| crystal | space group | system | method | remark | result |
|---|---|---|---|---|---|
| BiSb$_{3}$Te$_{6}$ | R3m, rhombohedral | -3.6% [1$\bar{1}$00] uniaxial strain | PBE+D3(BJ) | - | volume 31.6 Å³/atom |
| ZnMgO$_{2}$ | Cm, monoclinic | biaxial ε$_{∥}$ = -0.75%, (001) plane | PBEsol | without LO-TO splitting | ω$_{max}$(Γ) 551 cm-1 |